First-principles data

With PET-OMAD-S (machine-learned potential), we obtain for TiZrN₂ [R3̄m] (ε_biax = +1.5% in the (0001) plane) an energy relative to the unstrained cell of 5.720 meV/atom and a mean in-plane stress, positive in tension of 5.732 GPa.

Calculations on hexagonal Ge2Bi2Te5 [P-3m1] (-1% biaxial strain in the (0001) plane) with rev-vdW-DF2 yield an energy relative to the unstrained cell of 1.488 meV/atom and a mean in-plane stress, positive in tension of -0.741 GPa.

Calculations on MgHg4S5 [I-4] (+3% uniaxial strain along [110]) with GGA-PBEsol yield an energy relative to the unstrained cell of 2.483 meV/atom and a uniaxial stress, positive in tension of 1.117 GPa.

With EAM (force field), we obtain for Cu₂Pt [P3̄m1] (ε_biax = +1.5% in the (0001) plane, all other strains zero) an energy relative to the unstrained cell of 5.900 meV/atom and a mean in-plane stress, positive in tension of 4.866 GPa.

With GFN1-xTB (tight binding), we obtain for Si₃GeSn₂ [Imm2] (ε_biax = +0.5% in the (001) plane) an energy relative to the unstrained cell of 0.333 meV/atom and a mean in-plane stress, positive in tension of 0.414 GPa.

With MACE-MPA-0 (machine-learned potential), we obtain for cubic HgCsCl₃ [Pm3̄m] (+1.5% uniaxial strain parallel to [110]) an energy relative to the unstrained cell of 0.638 meV/atom and a uniaxial stress, positive in tension of 0.430 GPa.

Calculations on ScAlO3 perovskite [Pnma] (+3% uniaxial strain along [001], other dimensions held) with GGA-PBEsol (remark: doubtful) yield an energy relative to the unstrained cell of 9.371 meV/atom.

With SevenNet-0 (machine-learned potential), we obtain for TiSnBa₂O₆ [P4mm] (+4.5% [001]/[100] shear strain) an energy relative to the unstrained cell of 7.865 meV/atom and a shear stress of 3.997 GPa.

With GGA-PBE, we obtain for YSi₂TaO₈ [I4̄m2] (+2% uniaxial strain parallel to [100]) an energy relative to the unstrained cell of 4.214 meV/atom and a uniaxial stress, positive in tension of 6.099 GPa.

With GFN1-xTB (tight binding), we obtain for GeSi5N8 [I-4] (-1% uniaxial strain along [110]) an energy relative to the unstrained cell of 0.923 meV/atom and a uniaxial stress, positive in tension of -2.760 GPa.

With PET-OMat-S (machine-learned potential), we obtain for a sheet of MoSTe (-1% biaxial strain in its plane) an energy relative to the unstrained cell of 2.845 meV/atom and a mean in-plane stress, positive in tension of -1.431 N/m.

With r2SCAN+rVV10, we obtain for GaTlSeTe [R3m] (+3.6% [11̄00]/[0001] shear strain) (remark: doubtful: it includes the strain energy of another functional's geometry) an energy relative to the unstrained cell of 2.070 meV/atom.

With GGA-PBEsol, we obtain for W2MoO9 [Cmmm] (+3% biaxial strain in the (100) plane, other dimensions held) an energy relative to the unstrained cell of 38.42 meV/atom and a mean in-plane stress, positive in tension of 13.22 GPa.

Calculations on NaK₂Cl₃ [P3̄m1] (ε_biax = -0.75% in the (0001) plane) with GGA-PBE yield an energy relative to the unstrained cell of 0.665 meV/atom and a mean in-plane stress, positive in tension of -0.240 GPa.

With rigid-ion Morse (force field), we obtain for GeSiO₄ [Cmmm] (ε_biax = +2% in the (100) plane, all other strains zero) an energy relative to the unstrained cell of 15.13 meV/atom and a mean in-plane stress, positive in tension of 13.00 GPa.

Calculations on 4H-MnSrO₃ [P6₃/mmc] (ε_biax = -4.5% in the (0001) plane) with CHGNet 0.3.0 (machine-learned potential) (remark: not the ground state) yield an energy relative to the unstrained cell of 33.43 meV/atom and a mean in-plane stress, positive in tension of -10.83 GPa.

With GGA-PBE, we obtain for SnCuAg₂ [P2₁/m] (ε_biax = +2.4% in the (001) plane) (remark: doubtful) an energy relative to the unstrained cell of 3.024 meV/atom.

Calculations on Bi₂Al₂Li₃ [C2/m] (ε_biax = -2.4% in the (100) plane) with GGA-PBEsol (remark: doubtful) yield an energy relative to the unstrained cell of 4.394 meV/atom.

With PET-OMat-S (machine-learned potential), we obtain for SnGe₂Si₃N₈ [Pm] (+2% uniaxial strain parallel to [010]) an energy relative to the unstrained cell of 5.338 meV/atom and a uniaxial stress, positive in tension of 6.861 GPa.

With GGA-PBE, we obtain for TiSnPb₂O₆ [R3m] (ε_biax = +2% in the (0001) plane) an energy relative to the unstrained cell of 8.641 meV/atom and a mean in-plane stress, positive in tension of 5.274 GPa.

Calculations on WNbSi₄ [Amm2] (ε_biax = +2.4% in the (010) plane) with r²SCAN (remark: doubtful) yield an energy relative to the unstrained cell of 16.58 meV/atom.

With SevenNet-l3i5 (machine-learned potential), we obtain for TiHfN₂ [Pmmn] (+3.6% [010]/[001] shear strain) an energy relative to the unstrained cell of 3.593 meV/atom and a shear stress of 2.991 GPa.

Calculations on WMoN2 [P3m1] (+2% biaxial strain in the (0001) plane) with SevenNet-0 (machine-learned potential) yield an energy relative to the unstrained cell of 14.80 meV/atom and a mean in-plane stress, positive in tension of 10.69 GPa.

With SevenNet-0 (machine-learned potential), we obtain for Fe4AsP [P4mm] (+2.4% biaxial strain in the (001) plane, other dimensions held) an energy relative to the unstrained cell of 10.26 meV/atom and a mean in-plane stress, positive in tension of 5.322 GPa.

With MACE-MPA-0+D3(BJ) (machine-learned potential), we obtain for In₄NP₃ [R3m] (-1% uniaxial strain parallel to [11̄00]) an energy relative to the unstrained cell of 0.585 meV/atom and a uniaxial stress, positive in tension of -0.812 GPa.

With MACE-MPA-0 (machine-learned potential), we obtain for Ca₂Rb₂AsSb [P4mm] (ε_biax = +0.5% in the (001) plane) an energy relative to the unstrained cell of 0.199 meV/atom and a mean in-plane stress, positive in tension of 0.169 GPa.

With rVV10, we obtain for zinc-blende CdSe [F-43m] (-1% uniaxial strain along [110]) an energy relative to the unstrained cell of 0.416 meV/atom and a uniaxial stress, positive in tension of -0.381 GPa.

Calculations on zinc-blende AlP [F4̄3m] (-0.75% uniaxial strain parallel to [001]) with LDA yield an energy relative to the unstrained cell of 0.316 meV/atom and a uniaxial stress, positive in tension of -0.623 GPa.

Calculations on hcp Mg [P63/mmc] (+2% biaxial strain in the (0001) plane, other dimensions held) with PET-OMAD-S (machine-learned potential) yield an energy relative to the unstrained cell of 4.612 meV/atom and a mean in-plane stress, positive in tension of 1.567 GPa.

With GGA-PBEsol, we obtain for Zn₃Mg₂O₅ [Cm] (ε_biax = +2.4% in the (001) plane, all other strains zero) an energy relative to the unstrained cell of 11.61 meV/atom and a mean in-plane stress, positive in tension of 6.534 GPa.

Calculations on YLuO3 [P-3m1] (+1% biaxial strain in the (0001) plane) with GGA-PBEsol yield an energy relative to the unstrained cell of 2.271 meV/atom and a mean in-plane stress, positive in tension of 2.983 GPa.

Calculations on Al₂GaSb₃ [P3m1] (+1.2% uniaxial strain parallel to [0001]) with PET-OMAD-S (machine-learned potential) yield an energy relative to the unstrained cell of 1.122 meV/atom and a uniaxial stress, positive in tension of 1.039 GPa.